Computed values

Task: estimate the r2SCAN meta-GGA result for trigonal Ta3Fe8In (P3m1).
Answer: number of 5p electrons per indium atom in filled states 2.7 and mean energy of the filled indium 5p states measured from the Fermi level -3.76 eV